Calculations on the (Hᵢ + Zr_La) complex in hexagonal La₂O₃ (defect charge +2, C1 point symmetry) with RPBE at r²SCAN's lattice (remark: the structure may be metastable in r2SCAN; further local modes may be missing) yield a H–O bond length at the defect of 0.996 angstrom and a H···O distance from the defect H atom to the nearest acceptor it points toward of 1.681 angstrom.